| formula | symmetry | system | functional | calculated minimum direct band gap [eV] |
|---|---|---|---|---|
| Al3As2Sb | I-4m2 | -1.5% biaxial strain in the (001) plane | DD-r²SCANH | 2.057 |